Computed values

| Compound | Theory | Remark | Energy barrier for the surface reaction from the adsorbed initial state [eV] |
|---|---|---|---|
| the reaction Rh(CH3)(PF3)2* → Rh(PF3)2* + CH3* on Al/Rh-terminated RhAl(110) | rev-vdW-DF2 | this method missed its lab check | 0.12 |